| crystal | case | functional | remark | enthalpy change from the free reactants at 298 K [kJ mol⁻¹] |
|---|---|---|---|---|
| entrance-channel complex for gas-phase MoOF4 + SiH(OSiH3)3 → MoO(Si(OSiH3)3)F3 + HF | singlet; second reactant: a molecular model of a hydride; surface modeled: silica | PW6B95-D3(BJ)//ωB97X-D3(BJ) | not checked against measurements | -59.6 |
| the product complex of the gas-phase ligand exchange RuF5 + AlH3 → RuHF4 + AlH2F | quartet | PBE0-D3(BJ)//ωB97X-D3(BJ) (ωB97X-V for some structures) | not checked against measurements; a structure keeps a stray imaginary mode | -427.6 |
| pre-reaction complex for the gas-phase abstraction reaction PtCl2(CO)2 + SiH3 → PtCl(CO)2 + SiH3Cl | doublet | PW6B95-D3(BJ)//ωB97X-D3(BJ) | not checked against measurements; strong spin-orbit coupling is left out | -64.7 |
| intermediate minimum on the potential energy surface for the gas-phase oxidative addition RhCl(PF3) + SiH4 → RhH(SiH3)Cl(PF3) | triplet, with both the old and the new bonds | PBE0-D3(BJ)//ωB97X-D3(BJ) | not checked against measurements | -69.8 |
| the product complex of the gas-phase ligand exchange Sc(N(CH3)2)3 + AlH3 → ScH(N(CH3)2)2 + AlH2(N(CH3)2) | singlet | PW6B95-D3(BJ)//ωB97X-D3(BJ) | not checked against measurements | -235.4 |
| pre-reaction complex for the gas-phase abstraction reaction HfI4 + SiH3 → HfI3 + SiH3I | doublet | PW6B95-D3(BJ)//ωB97X-D3(BJ) | not checked against measurements; strong spin-orbit coupling is left out | -50.2 |
| initial complex formed between PtCl2(CO) and H2O in the gas phase before the oxidative-addition step that yields PtH(OH)Cl2(CO) | singlet | PW6B95-D3(BJ)//ωB97X-D3(BJ) | not checked against measurements | -127.3 |
| an intermediate of the gas-phase oxidative addition Rh(acac)(CO) + CH4 → RhH(acac)(CH3)(CO) | singlet, with both the old and the new bonds; acac: acetylacetonate | PBE0-D3(BJ)//ωB97X-D3(BJ) | not checked against measurements | -58.9 |
| reactant complex of the gas-phase abstraction Ru(CH2CHCHCH2)(PhEt) + OH → Ru(cyclo[C(CH2CH2)CHCHCHCHCH])(CH2CHCHCH2) + H2O | doublet; PhEt: ethylbenzene | r2SCAN-D4//ωB97X-D3(BJ) | not checked against measurements | -147.4 |
| an intermediate of the gas-phase silylation PtCl2(CO)2 + SiH4 → Pt(SiH3)Cl(CO)2 + HCl | singlet, whose only reacting bonds are the old Pt-Cl and the new Pt-Si | ωB97M-V//ωB97X-D3(BJ) | not checked against measurements | 25.6 |
| pre-reaction complex for the gas-phase abstraction reaction Zn(CH3)2 + CH3 → Zn(CH2)(CH3) + CH4 | doublet | r2SCAN-D4//ωB97X-D3(BJ) | not checked against measurements | -12.8 |
| reactant complex of the gas-phase ligand exchange Rh(acac)(cod) + Al(CH3)3 → Rh(CH3)(cod) + Al(acac)(CH3)2 | singlet; acac: acetylacetonate, cod: 1,5-cyclooctadiene | r2SCAN-D4//ωB97X-D3(BJ) | not checked against measurements | -65.4 |
| reactant complex of the gas-phase addition Nb((CH3)3CN)(N(CH3)2)3 + HCl → Nb((CH3)3CNH)(N(CH3)2)3Cl | singlet | ωB97M-V//ωB97X-D3(BJ) | not checked against measurements | -30.6 |
| product-complex minimum on the gas-phase potential energy surface for the protolysis WOF4 + HCl → WOClF3 + HF | singlet | PBE0-D3(BJ)//ωB97X-D3(BJ) | not checked against measurements | -9.0 |
| the reactant complex of the gas-phase protolysis AlCl3 + HN(CH3)2 → Al(N(CH3)2)Cl2 + HCl | singlet | ωB97M-V//ωB97X-D3(BJ) | not checked against measurements | -181.6 |
| gas-phase pre-insertion complex of WOCl4 and SiF2 leading to WO(SiClF2)Cl3 | singlet | PBE0-D3(BJ)//ωB97X-D3(BJ) | not checked against measurements | -31.2 |
| the product complex of the gas-phase ligand exchange MoF5 + AlCl3 → MoClF4 + AlCl2F | doublet | r2SCAN-D4//ωB97X-D3(BJ) (ωB97X-V for some structures) | not checked against measurements | -184.5 |
| reactant complex of the gas-phase oxidative addition WCp2 + Si2H6 → W(SiH3)2Cp2 | triplet | ωB97M-V//ωB97X-D3(BJ) | not checked against measurements; strong spin-orbit coupling is left out | -11.7 |
| product complex of the gas-phase ligand exchange SiH(N(CH3)2)3 + Al(CH3)3 → Si(CH3)(N(CH3)2)3 + AlH(CH3)2 | singlet | ωB97M-V//ωB97X-D3(BJ) | not checked against measurements | -99.2 |
| reactant complex of the gas-phase reaction HfCpCl3 + cyclo[OSiH2OSiH2] → Hf(OSiH2OSiH2Cl)CpCl2 | singlet; second reactant: a molecular model of a siloxane ring of two Si; surface modeled: silica | ωB97M-V//ωB97X-D3(BJ) | not checked against measurements | -75.9 |
| entrance-channel complex of the gas-phase MoO2I2 + CH3OH → MoO2(CH3O)I + HI protolysis | singlet | PBE0-D3(BJ)//ωB97X-D3(BJ) | not checked against measurements | -37.5 |
| intermediate in the gas-phase addition of HCHO to MoO2Cl2 to form Mo(HCOO)(OH)Cl2 | singlet, whose only reacting bonds are the old H-C and the new C-O | PW6B95-D3(BJ)//ωB97X-D3(BJ) | not checked against measurements | 3.6 |
| reactant complex of the gas-phase ligand exchange Ta((CH3)3CN)(N(CH3)2)3 + AlH3 → TaH((CH3)3CN)(N(CH3)2)2 + AlH2(N(CH3)2) | singlet | r2SCAN-D4//ωB97X-D3(BJ) | not checked against measurements | -177.8 |
| the reactant complex of the gas-phase reaction WCl5 + HOSiH2OSiH2OH → W(OSiH2OSiH2OH)Cl4 + HCl | doublet; path: proton relay through the neighboring OH; second reactant: a molecular model of a pair of neighbouring silanols; surface modeled: silica | PW6B95-D3(BJ)//ωB97X-D3(BJ) | not checked against measurements; strong spin-orbit coupling is left out | -83.1 |
| product complex of the gas-phase reaction Hf(CH3)2Cp2 + Si(O)(OSiH3)3 → Hf(CH2)(CH3)Cp2 + Si(OH)(OSiH3)3 | doublet; second reactant: a molecular model of a non-bridging oxygen, which is an Si-O radical; surface modeled: silica | PBE0-D3(BJ)//ωB97X-D3(BJ) | not checked against measurements | -142.0 |
| the reactant complex of the gas-phase oxidative addition Pt(CH3)2 + HI → PtH(CH3)2I | singlet | ωB97M-V//ωB97X-D3(BJ) | not checked against measurements | -50.3 |
| the reactant complex of the gas-phase silylation YCl3 + Si2H6 → Y(SiH3)Cl2 + SiH3Cl | singlet | PW6B95-D3(BJ)//ωB97X-D3(BJ) | not checked against measurements | -49.7 |
| initial complex of Si(OCH3)4 with BH3 on the gas-phase ligand-exchange pathway to SiH(OCH3)3 + BH2OCH3 | singlet | r2SCAN-D4//ωB97X-D3(BJ) | not checked against measurements | -80.2 |
| intermediate in the gas-phase ligand-exchange reaction AlH(CH3)2 + Al(C2H5)3 → Al(C2H5)(CH3)2 + AlH(C2H5)2 | singlet, with both the old and the new bonds | ωB97M-V//ωB97X-D3(BJ) | not checked against measurements | -115.7 |
| the reactant complex of the gas-phase reaction Mo(MeCp)(CO)(NO) + HOSiH2OSiH2OH → MoH(OSiH2OSiH2OH)(MeCp)(CO)(NO) | singlet; second reactant: a molecular model of a pair of neighbouring silanols; surface modeled: silica | ωB97M-V//ωB97X-D3(BJ) | not checked against measurements | -173.8 |
| reactant complex of the gas-phase reaction HfCp2Cl2 + SiH3OH → Hf(OSiH3)CpCl2 + CpH | singlet; second reactant: a molecular model of a lone silanol, in its smallest model; surface modeled: silica | r2SCAN-D4//ωB97X-D3(BJ) | not checked against measurements | -27.4 |
| encounter complex in the gas-phase silyl-transfer reaction between ScCl3 and SiH2Cl2 yielding Sc(SiHCl2)Cl2 and HCl | singlet | PW6B95-D3(BJ)//ωB97X-D3(BJ) | not checked against measurements | -67.0 |